tetragonal Pd2Si2Th (I4/mmm) | DFT (r2SCAN) | lowest zone-center optical phonon frequency (negative if imaginary): 87.66 cm-1
sinoite (N2OSi2), +1% (001) biaxial strain | DFT (PBEsol) | lowest zone-center optical phonon frequency (negative if imaginary): 176.1 cm-1
trigonal CaP2Zn2 (P-3m1), -1.5% (11-20) biaxial strain | DFT (PBEsol) | lowest zone-center optical phonon frequency (negative if imaginary): 90.49 cm-1
tetragonal Ba2FeO6Ta (P4/mmm) | PET-OMat-S (machine-learned potential) | lowest zone-center optical phonon frequency (negative if imaginary): 58.40 cm-1